MEAM (force field) run on Ti2NiAl (I4/mmm) (remark: without LO-TO splitting) finished: maximum zone-center phonon frequency (no LO-TO splitting) = 417 cm⁻¹
HSE06 run on SrCoRuGe2 (I-4m2), (100) surface, 4.1 Å film finished: magnetic moment = 0.4 μB per atom
HSE06 run on Hf8C2N3 (C2/m), neutral C vacancy, 26-atom simulation cell finished: electronic density of states near the Fermi level (within about 0.4 eV) = 0.350 states/eV per atom
r²SCAN+rVV10 run on MnIr2Co (P4/mmm), neutral Co vacancy, 32-atom simulation cell finished: electronic density of states near the Fermi level (within about 0.4 eV) = 0.994 states/eV per atom, spin polarization near E_F = 8.49 %, net spin magnetization integrated over the cell = 40.84 μ_B, maximum atom-resolved spin moment = 3.391 μ_B
HSE06 run on Sr2Pd2In3 (C2/m), (001) surface, thickness t = 20.9 Å (remark: doubtful: it includes the strain energy of another functional's geometry) finished: γ_surf = 0.9 J/m2
r2SCAN run on AuCoS2 (R-3m), (10-10) surface, thickness t = 5.7 Å finished: avg. NN distance r_NN = 2.200 angstrom, separation of the film's two opposite outermost atomic planes = 5.646 angstrom, shortest interatomic contact = 2.075 angstrom
r2SCAN run on Sr2HfTe4 (Pbam), (010) surface, 19.7 Å film finished: γ_surf = 0.5 J/m2
r2SCAN run on CaIr2O6 (P-31m), (11-20) surface, thickness t = 10.5 Å finished: electron affinity (EA) = 5.6 eV
PBEsol run on germanium ditelluride (C2/c) finished: cell volume per atom = 34 Å³/atom
r2SCAN run on Mn23C6 (Fm-3m), Cu dopant on a Mn site (12-fold site), site fraction 1/23 (remark: doubtful) finished: ΔE_sub = -0.2 eV
PET-OMat-S+D3(BJ) (machine-learned potential) run on RhTeBr (P3m1), free-standing 2D crystal, 1-layer slab finished: formation energy per atom = -0.4 eV/atom
MS2 run on InGa6P3As4 (P1), neutral P-on-As antisite (site 4 of 4), supercell size: 28 atoms, reference: pure elements (remark: doubtful: it includes the strain energy of another functional's geometry) finished: defect formation energy = -0.1 eV
WC run on In3PAs2 (Imm2), (100) surface, thickness t = 8.5 Å finished: ionization potential = 5.0 eV
HSE06 run on Mg2Rh5NiB2 (P4/mbm), neutral Mg vacancy, 40-atom simulation cell finished: electronic density of states near the Fermi level (within about 0.4 eV) = 0.292 states/eV per atom, spin polarization near E_F = -10.72 %
r²SCAN+SOC run on La7In (Fm-3m), neutral In-on-La antisite (next to 2 In and 10 La), 32-atom simulation cell finished: electronic density of states near the Fermi level (within about 0.4 eV) = 1.358 states/eV per atom
LDA run on CdSnSCl2 (Cmcm) finished: electron effective mass = 0.41 m0
HSE06 run on In5Ga3 (Fmmm) finished: electronic density of states near the Fermi level (within about 0.4 eV) = 0.396 states/eV per atom
HSE06 run on copper(II) tungstate (P21/c), (001) surface, thickness t = 10.5 Å (remark: not the ground state) finished: ionization potential = 8.2 eV
PBEsol run on Fe11Si5 (Pm-3m), Ni dopant on a Fe site (next to 3 Fe and 5 Si), site fraction 1/22 finished: unit-cell edge length a = 5.511 angstrom, doped-site bond distance d_avg, averaged over the 8 nearest neighbours = 2.412 angstrom, ΔV_atom/V_atom = 0.469 %
BEEF-vdW run on BaPt2P3 (P21/c), Pd substituting for Pt (site 1 of 3), 1 in 8 finished: theoretical energy of the lowest unoccupied state relative to the highest occupied state = 0.158 eV
r2SCAN run on CoGa5 (I4/mcm), neutral Ga vacancy (9-fold site), 24-atom simulation cell finished: average outward relaxation of the first-neighbor shell around the defect = -0.143 angstrom, largest atomic shift in the host crystal = 1.239 angstrom
HISS run on Ba2LaRuO6 (P-1), Mg dopant on a La site, site fraction 1/4 (remark: not the ground state; doubtful: the cell isn't fully relaxed) finished: theoretical maximum gap around the Fermi energy = 1.724 eV, theoretical energy of the lowest unoccupied state relative to the highest occupied state = 0.046 eV, net spin magnetization integrated over the cell = 11 μ_B, maximum atom-resolved spin moment = 1.919 μ_B
r2SCAN run on PdAu4Ag4 (I4/mmm), (110) surface, thickness t = 12.2 Å finished: γ_surf = 1.1 J/m2
LDA run on Ca5Ir3O12 (P-62m), Na dopant on an Ir site, site fraction 1/6 (remark: doubtful: it includes the strain energy of another functional's geometry) finished: ΔE_sub = 1.6 eV